DFT results

Compound & Case & Theory & Change in zero-point energy on adsorption, before reaction [eV] & ZPE contribution to the overall reaction energy, with reactants and products both at infinite separation [eV] \\
\hline
H-terminated Si(100)-(2×1) with one H per dimer atom & reaction Si-H* + Hf(NEt2)4 → Si-Hf(NEt2)3* + HNEt2 (ligand exchange on a hydrogen-ended surface), lateral cell area of 1.18 nm² & r2SCAN+rVV10 & 0.00 & 0.12 \\